First-principles data

When perovskite neodymium scandium oxide is calculated with r²SCAN, the E_form is -3.8 eV per atom.

We ran HSE06 with spin–orbit coupling on electrons in Ba3Y(BO3)3 [R-3] and found that its (S²σ/τ)_max at T = 300 K is 11 ×10¹⁰ W/(m K² s), its (S²σ/τ)_max at T = 600 K is 22 ×10¹⁰ W/(m K² s) and its (S²σ/τ)_max at T = 900 K is 26 ×10¹⁰ W/(m K² s).

When AgIn4GaSe8 [P-42m] is calculated with r2SCAN+rVV10 and r2SCAN (remark: signs depend on the cell's orientation), the e14 coefficient is -0.23 C/m2 and the e36 coefficient is -0.31 C/m2.

When Na2LuMoO4(PO4) [Ibca, orthorhombic] is calculated with r²SCAN, the phonon free energy at 50 K is 73 meV atom⁻¹, the phonon free energy at 100 K is 70 meV atom⁻¹, the phonon free energy at 200 K is 57 meV atom⁻¹, the phonon free energy at 298 K is 37 meV atom⁻¹, the phonon free energy at 600 K is -59 meV atom⁻¹ and the phonon free energy at 1000 K is -240 meV atom⁻¹.